Calculated properties

Formula	Theory	Remark	Activation barrier from the separately adsorbed reactants [eV]
CH$_3$C(CH$_3$)O* + O* -> CH$_3$C(CH$_2$)O* + OH* on Mo (110)	RPBE//rev-vdW-DF2	-	1.42
the reaction CH2C(O)CHC(CH2)O* + O* → CH2C(O)CHC(CH)O* + OH* on Ru(0001)	RPBE//rev-vdW-DF2	-	1.99
NH$_2$* + O* -> NH* + OH* on Rh (111)	RPBE//rev-vdW-DF2	-	1.24
the reaction Ir(CH2CHCH2)3* + H* → Ir(CH2CHCH2)2* + CH3CHCH2* on Ir(211)	rev-vdW-DF2	this method missed its lab check; a much lower path may exist; only an estimate, as no saddle converged	1.79
elementary step Al(CH$_3$CH(CH$_2$)CH$_3$)3Cl* + TiCl$_3$* → Al(CH$_3$CH(CH$_2$)CH$_3$)2Cl* + Ti(CH$_3$CH(CH$_2$)CH$_3$)Cl$_3$* on the Al termination of Al$_3$Ti(110)	rev-vdW-DF2	this method missed its lab check; only an estimate, as no saddle converged	0.68